First-principles data

Calculations on SnTeO4F2 (space group P2_1/c) with r2SCAN+rVV10 yield a magnetic moment of 0.00 μB/atom.
With r²SCAN, we obtain for Mg2RhTe3 (space group P6_3/mmc) a magnetic moment of 0.17 μB/atom.
Calculations on In6Hf3Zr6N13 (space group P2/m) with GGA-PBEsol yield a magnetic moment of 0.00 μB/atom.
Calculations on Tl2Rh2O7 (space group Fd-3m) with SCAN yield a magnetic moment of 0.18 μB/atom.
With r²SCAN, we obtain for ordered Rb0.5Na0.5LuO2 (space group P6_3/mmc) a magnetic moment of 0.00 μB/atom.
With r2SCAN+rVV10, we obtain for TlNbO3 (space group P4mm) a magnetic moment of 0.00 μB/atom.
With r²SCAN, we obtain for NbAsO4 (space group P2_1/c) a magnetic moment of 0.00 μB/atom.
Calculations on InGa2Hf3Se9 (space group P-31m) with r2SCAN+rVV10 yield a magnetic moment of 0.00 μB/atom.